DFT results

* AuAl2 on c-BN(001): r²SCAN areal energy density of the interface 2.89 J m-2
* orthorhombic BaPdS₂(010) grown on high-temperature BaSiO₃(001): r2SCAN+rVV10 with HSE06 band edges valence-band offset (BaPdS₂ minus BaSiO₃) 2.42 eV, conduction-band offset (BaPdS₂ minus BaSiO₃) -2.84 eV
* largely disordered AgBa in contact with ZrO₂: r²SCAN (remark: a learned potential made the glass) separated-electrode WF 2.392 eV, rigid work of separation 2.771 J m-2
* monolayer α-In2Se3 (tetrahedral In down) on W(111): r2SCAN+rVV10 (remark: the sheet didn't stay whole) unrelaxed W_sep 4.538 J m-2, vertical separation dz at the interface 1.727 Å, work function Φ of the contact 4.232 eV, VL shift on addition of the two-dimensional layer 1.134 eV
* cubic AlAs(110) grown on tetragonal Th₂N₂Te(101): r2SCAN+rVV10 with HSE06 band edges valence-band offset (AlAs minus Th₂N₂Te) -0.38 eV, conduction-band offset (AlAs minus Th₂N₂Te) -0.44 eV
* Al(001) on top of WO₃(001): r2SCAN+rVV10 film–substrate separation 1.06 Å
* cubic InSb(110) grown on cubic ZnAl₂O₄(110): r2SCAN+rVV10 with HSE06 band edges valence-band offset (InSb minus ZnAl₂O₄) 3.65 eV, conduction-band offset (InSb minus ZnAl₂O₄) -2.30 eV
* film of Eu on InAlP₂(110): r2SCAN with HSE06 band edges (remark: this method failed a lab check: a barrier's change between two contacts on one III–V crystal; this method failed a lab check: a barrier's change between two nitrides or other such compounds on Si or Ge) n-type Schottky barrier 0.74 eV, p-type Schottky barrier 1.49 eV
* cubic Laves phase YRh₂(100) on top of orthorhombic CuSe₂(010): r2SCAN+rVV10 ideal work of separation 3.59 J m-2, minimum atom–atom distance between film and substrate 2.36 Å, contact potential difference (CPD) -2.07 eV
* crystalline Nb₃Hf in contact with ZrO₂, interfacial oxygen 7 nm⁻²: r²SCAN (remark: a learned potential made the glass) separated-electrode WF 4.274 eV, rigid work of separation 2.568 J m-2
* junction between Al₀.₂₅In₀.₇₅As and Al₀.₈₁₂₅In₀.₁₈₇₅As on InP(001): HSE06+SOC conduction-band offset (Al0.8125In0.1875As minus Al0.25In0.75As) 0.601 eV, valence-band offset (Al0.25In0.75As minus Al0.8125In0.1875As) 0.274 eV, computed energy gap of Al0.25In0.75As 0.878 eV, computed energy gap of Al0.8125In0.1875As 1.753 eV
* rhombohedral Al₄C₃(0001) on top of rhombohedral Ca₂PI(0001): r2SCAN+rVV10 ideal work of separation 0.19 J m-2, minimum atom–atom distance between film and substrate 3.31 Å, interface dipole 0.28 eV